Calculated properties

## OsTb2B6 (Pbam, No. 55)
DFT-r2SCAN results
volume per atom: 10.8 Å³/atom

## InPt3B (R-3m, No. 166)
DFT-r2SCAN results
density of states at the Fermi level: 0.25 per eV per atom

## Pd6Mg2Te (P-62m, No. 189)
DFT-r2SCAN results
bulk modulus B: 126 GPa

## VCo2Te3 (P2_1/m, No. 11)
r2SCAN+rVV10 results
density of states at the Fermi level: 0.29 per eV per atom

## PdCa3Ba (I4mm, No. 107)
r2SCAN+rVV10 results
ω_p: 2.38 eV
rms Fermi velocity ⟨v_F²⟩^(1/2): 3.44 ×10⁵ m/s
bulk resistivity × electron mean free path: 31.6 ×10⁻¹⁶ Ω m²
lowest Drude plasma frequency: 2.07 eV
maximum plasma frequency: 2.51 eV
resistivity scaling figure of merit ρλ for the best axis: 28.5 ×10⁻¹⁶ Ω m²

## In3La7N2 (Cmmm, No. 65)
DFT-r2SCAN results
unscreened intraband plasma energy: 2.76 eV
minimum Drude plasma frequency over polarization directions: 2.25 eV
lowest volume plasmon energy E_p: 11.18 eV
localised surface plasmon Q factor (−ε_1/ε_2) for 633 nm light: 0.29
fraction of incident sunlight absorbed by an opaque specimen: 44 %
T_lum (film thickness 10 nm): 30 %

## Mo2TaTi6 (C2/m, No. 12)
DFT-r2SCAN results
Mo quadrupolar coupling magnitude: 2.24 MHz
frequency of the uppermost Mo NQR line: 0.610 MHz

## ZrZnBa2S5 (Cmc2_1, No. 36)
DFT-HSE06 results
calculated VBM–CBM gap: 1.81 eV